{"compound": "Pd₂Ni₅", "space_group": "R3̄m", "method": "DFT-r2SCAN", "density of states within about 0.4 eV of the Fermi level [states/eV per atom]": 1.146, "spin polarisation near the Fermi level [%]": -72.31, "largest spin moment on one atom [μB]": 0.835}
{"compound": "Ir₃RhAl₄", "space_group": "I4/mmm", "method": "DFT-r2SCAN", "density of states within about 0.4 eV of the Fermi level [states/eV per atom]": 0.302}
{"compound": "ScCr₃W₂", "space_group": "Cm", "method": "DFT-PBEsol", "density of states within about 0.4 eV of the Fermi level [states/eV per atom]": 0.894, "energy of mixing from ScCr5 and ScW5 in the C2/m structure [meV/atom]": 58.88}
{"compound": "La₂Fe₃", "space_group": "P3̄m1", "method": "DFT-r2SCAN", "density of states within about 0.4 eV of the Fermi level [states/eV per atom]": 0.950, "spin polarisation near the Fermi level [%]": -23.61, "largest spin moment on one atom [μB]": 2.612}
{"compound": "C15 ZrMo₂", "system": "Nb(Zr), 1/8 substitution", "method": "DFT-PBEsol", "density of states within about 0.4 eV of the Fermi level [states/eV per atom]": 0.632}
{"compound": "Fe₃Pt₄Cu", "space_group": "P4/mmm", "method": "DFT-PBEsol", "density of states within about 0.4 eV of the Fermi level [states/eV per atom]": 0.775, "spin polarisation near the Fermi level [%]": -19.33, "shear modulus (Hill average) [GPa]": 100.7, "Young's modulus (Hill average) [GPa]": 263.5, "elastic constant C11 [GPa]": 412.3, "elastic constant C12 [GPa]": 102.5}
{"compound": "Cr₃Mn₃Te₈", "space_group": "R3̄m", "system": "S(Te) (next to 3 Cr and 1 Mn), 1/16 substitution", "method": "DFT-r2SCAN", "density of states within about 0.4 eV of the Fermi level [states/eV per atom]": 0.230, "spin polarisation near the Fermi level [%]": 99.57, "net spin moment of the cell [μB]": 46, "largest spin moment on one atom [μB]": 4.414}
{"compound": "Y4MnGe8 (yttrium manganese germanide)", "space_group": "No. 25", "system": "neutral Mn-on-Y antisite (site 4 of 4), supercell of 26 atoms", "method": "DFT-r2SCAN", "density of states within about 0.4 eV of the Fermi level [states/eV per atom]": 0.393, "spin polarisation near the Fermi level [%]": -15.47, "net spin moment of the cell [μB]": 12.19, "largest spin moment on one atom [μB]": 4.503}